r²SCAN+SOC predicts that a neutral vacancy on the La sublattice (17-fold site) in La2 Pt1 Rh1 Zn4 (space group Amm2, orthorhombic) (32-atom cell) has a density of states within about 0.4 eV of the Fermi energy of 0.483 states/eV per atom.
r²SCAN-L gives Nb1 Pt2 (space group Fmmm, orthorhombic) a density of states within about 0.4 eV of the Fermi energy of 0.466 states/eV per atom.